Relaxed structures from a DFT study of the reaction Nb-O + H2S → Nb-SH + H-O of one molecule with one Nb-O bond in amorphous Nb2O5

They can include metastable forms, forms that only their symmetry keeps from distorting, and reference structures, such as a clean host or a free molecule. Many lattices were held, and may come from another functional. Learned potentials proposed many of the starting structures, and made any amorphous part.

A cell of the film after the reaction (2 H, 30 Nb, 75 O and 1 S atoms), relaxed in r2SCAN+rVV10:
108
Lattice="11.7496 0.6329 -0.6674 0.645 11.8443 -0.1247 -0.666 -0.1258 11.2873" pbc="T T T"
O 7.218 1.089 -0.374
Nb 10.397 3.86 0.203
Nb 5.507 5.537 0.182
O 3.272 9.383 0.227
O 1.877 0.975 0.256
Nb 6.436 11.887 0.434
Nb 11.524 10.771 0.494
O 4.608 1.53 0.588
O 11.703 6.801 0.593
O 11.245 2.144 0.726
O 9.049 5.04 0.813
O 8.062 10.603 0.953
O 4.007 4.193 1.174
Nb 8.619 8.757 1.183
O 4.239 6.662 1.287
O 10.595 9.312 1.274
O 6.637 4.957 1.538
Nb 3.081 8.089 1.468
H 3.465 4.902 1.563
O 5.437 10.847 1.633
O 7.293 7.592 1.682
O 10.385 11.961 1.926
Nb 3.751 2.416 2.006
O 11.127 4.218 2.034
O 1.328 10.857 2.004
Nb 1.068 0.884 2.087
O 6.787 0.981 2.184
O 1.932 2.885 2.182
O 9.641 7.268 2.325
Nb 8.146 5.872 2.362
Nb 11.664 7.595 2.415
O 1.434 7.953 2.429
Nb 8.737 11.696 2.622
O 3.076 0.622 2.738
O 3.963 8.995 2.917
O 8.456 9.808 3.286
Nb 4.473 10.739 3.315
O 4.751 2.758 3.506
O 8.966 4.91 3.752
O 6.763 6.268 3.781
O 0.673 1.511 3.881
O 0.647 5.519 3.861
Nb 0.631 3.418 4.029
O 11.535 8.672 4.088
O 6 10.67 4.287
O 8.624 12.074 4.528
O 2.493 3.787 4.713
O 3 10.884 4.667
O 11.299 4.086 4.908
Nb 7.754 9.99 5.116
Nb 4.161 3.263 5.325
Nb 9.491 4.291 5.536
O 5.247 4.799 5.496
Nb 6.257 6.412 5.517
O 7.181 8.353 5.466
O 8.746 2.634 5.632
O 3.614 1.407 5.741
O 4.699 7.481 5.672
Nb 11.276 9.25 5.856
O 9.58 9.947 5.924
O 5.991 2.316 5.961
O 8.109 5.797 6.131
Nb 7.39 1.272 6.215
O 10.559 7.421 6.317
O 0.589 10.234 6.337
Nb 2.463 10.632 6.4
O 7.154 11.276 6.508
O 2.89 8.865 6.721
O 10.052 4.795 7.247
O 3.597 3.35 7.283
O 4.262 11.084 7.26
O 1.549 0.522 7.549
O 2.996 5.931 7.516
Nb 9.4 6.647 7.533
Nb 4.058 7.502 7.531
Nb 3.387 1.34 7.61
O 5.777 6.491 7.715
O 8.164 8.055 7.849
O 8.028 1.388 7.954
O 0.438 8.41 8.289
O 5.6 8.918 8.274
Nb 6.015 10.772 8.332
O 4.991 0.972 8.433
Nb 2.535 4.42 8.676
O 11.075 1.839 8.769
O 7.728 11.011 8.994
O 2.272 2.328 9.114
O 8.096 5.847 9.081
O 10.451 7.202 9.111
O 0.838 4.854 9.181
Nb 6.969 7.237 9.164
O 3.124 8.056 9.163
O 1.736 10.662 9.314
Nb 0.97 0.796 9.649
Nb 7.985 0.879 9.811
Nb 1.533 8.852 9.765
S 5.672 3.666 10.052
O 3.378 5.083 10.096
O 5.283 10.912 10.131
O 8.655 2.609 10.406
O 10.996 4.506 10.41
O 5.586 6.824 10.513
O 9.95 11.701 10.504
O 7.881 8.238 10.683
H 6.791 3.45 10.755
Nb -0.072 5.745 10.814
O 1.34 7 11.043
O -0.027 9.181 11.085
